Q: What does GGA-PBE give for TiNb₃Ru₈Al₄ [R3̄m] (biaxial ε∥ = +2.4%, (0001) plane)?
A: The electronic DOS in a window of about ±0.4 eV centered on the Fermi energy is 0.281 states/eV per atom, the E_strained − E_unstrained is 19.77 meV/atom and the direction-averaged in-plane stress σip (positive for tension) is 8.696 GPa.

Q: What does GGA-PBEsol give for WSiC₂ [P3m1] (at a pressure of 16 GPa)?
A: The electronic DOS in a window of about ±0.4 eV centered on the Fermi energy is 0.317 states/eV per atom.

Task: estimate the PBEsol+SOC result for Te [C2/m] (at a pressure of 1 GPa) (remark: doubtful: the k-mesh, or the interpolation on it, may be too coarse).
Answer: electronic DOS in a window of about ±0.4 eV centered on the Fermi energy 0.485 states/eV per atom

Task: estimate the LDA result for ZrTiCu₂ [Cm] (uniaxial strain ∥ [001]: +1%).
Answer: electronic DOS in a window of about ±0.4 eV centered on the Fermi energy 1.004 states/eV per atom and max. atomic spin moment ms 0.001 μB

Task: estimate the GGA-PBEsol result for ScMnNi2P2 [Pmn21] (+3% biaxial strain in the (001) plane, other dimensions held).
Answer: electronic DOS in a window of about ±0.4 eV centered on the Fermi energy 0.535 states/eV per atom, spin polarisation of the electronic states near the Fermi level 8.13 %, max. atomic spin moment ms 3.361 μB, E_strained − E_unstrained 19.23 meV/atom and direction-averaged in-plane stress σip (positive for tension) 7.992 GPa

Q: What does revPBE give for CrTe₂ [Pa3̄] (AFM, alternating (111) planes)?
A: The electronic DOS in a window of about ±0.4 eV centered on the Fermi energy is 0.650 states/eV per atom and the max. atomic spin moment ms is 2.943 μB.

Q: What does GGA-PBEsol give for Bi [Im3̄m]?
A: The electronic DOS in a window of about ±0.4 eV centered on the Fermi energy is 0.645 states/eV per atom.

Q: What does GGA-PBE give for TaNbC₂ [P6̄] ((101̄0) biaxial strain, ε∥ = -3%, ε⊥ = 0)?
A: The electronic DOS in a window of about ±0.4 eV centered on the Fermi energy is 0.558 states/eV per atom.

Q: What does PW91 give for hexagonal Ta₅Si₃ [P6₃/mcm] (biaxial ε∥ = -1%, (0001) plane)?
A: The electronic DOS in a window of about ±0.4 eV centered on the Fermi energy is 0.614 states/eV per atom.

Q: What does r²SCAN give for ZrTi3Si4 [Cmc21] (+1.5% biaxial strain in the (100) plane)?
A: The electronic DOS in a window of about ±0.4 eV centered on the Fermi energy is 0.373 states/eV per atom, the E_strained − E_unstrained is 5.995 meV/atom and the direction-averaged in-plane stress σip (positive for tension) is 4.000 GPa.

Q: What does GGA-PBEsol give for Co₃NiSi₈ [I4/mmm] (biaxial ε∥ = +1%, (001) plane)?
A: The electronic DOS in a window of about ±0.4 eV centered on the Fermi energy is 0.275 states/eV per atom.

Task: estimate the GGA-PBE result for NbSi₇C₈ [P3m1].
Answer: electronic DOS in a window of about ±0.4 eV centered on the Fermi energy 0.132 states/eV per atom

Q: What does TPSS give for Ta3Co8Al [R3m] (at 15 GPa)?
A: The electronic DOS in a window of about ±0.4 eV centered on the Fermi energy is 1.224 states/eV per atom, the spin polarisation of the electronic states near the Fermi level is -16.31 % and the max. atomic spin moment ms is 0.380 μB.

Task: estimate the GGA-PBE result for GeSi₅C₅Sn [Cm] (remark: doubtful).
Answer: electronic DOS in a window of about ±0.4 eV centered on the Fermi energy 0.089 states/eV per atom

Task: estimate the vdW-DF-C09 result for Pb₇C₃Ge₄ [R3m].
Answer: electronic DOS in a window of about ±0.4 eV centered on the Fermi energy 0.232 states/eV per atom

Q: What does PW91 give for antiperovskite Mn3GaC [Pm-3m] (no spin)?
A: The electronic DOS in a window of about ±0.4 eV centered on the Fermi energy is 1.591 states/eV per atom and the ΔE vs. FM start is 213.1 meV per Mn atom.

Task: estimate the GGA-PBE result for Fe2PtPd9 [P4/mmm] (on the lattice of Fe2PtNi9).
Answer: electronic DOS in a window of about ±0.4 eV centered on the Fermi energy 0.921 states/eV per atom, spin polarisation of the electronic states near the Fermi level -17.31 % and max. atomic spin moment ms 2.906 μB

Q: What does LDA give for WTiMo₂Te₈ [Cm] ((100) biaxial strain, ε∥ = +1.5%, ε⊥ = 0)?
A: The electronic DOS in a window of about ±0.4 eV centered on the Fermi energy is 0.424 states/eV per atom.

Q: What does optB88-vdW give for TlTi₅S₈ [C2/m] (biaxial ε∥ = -2.4%, (001) plane)?
A: The electronic DOS in a window of about ±0.4 eV centered on the Fermi energy is 0.592 states/eV per atom.

Task: estimate the LDA result for ZrNbO₄ [P2₁] (remark: doubtful).
Answer: electronic DOS in a window of about ±0.4 eV centered on the Fermi energy 0.396 states/eV per atom

Q: What does r²SCAN give for Hg₂SeTe [Pmmm]?
A: The electronic DOS in a window of about ±0.4 eV centered on the Fermi energy is 0.435 states/eV per atom.

Q: What does r²SCAN give for VSi5C6 [P3m1] (no spin)?
A: The electronic DOS in a window of about ±0.4 eV centered on the Fermi energy is 0.165 states/eV per atom.

Q: What does GGA-PBEsol give for Zr₅Sn₃Se [P6₃/mcm] (biaxial ε∥ = +0.8%, (0001) plane)?
A: The electronic DOS in a window of about ±0.4 eV centered on the Fermi energy is 0.476 states/eV per atom, the E_strained − E_unstrained is 2.275 meV/atom and the direction-averaged in-plane stress σip (positive for tension) is 2.173 GPa.

Q: What does r²SCAN give for Ta₃Nb₃C₂N₄ [Cm] (at a pressure of 2.5 GPa)?
A: The electronic DOS in a window of about ±0.4 eV centered on the Fermi energy is 0.326 states/eV per atom.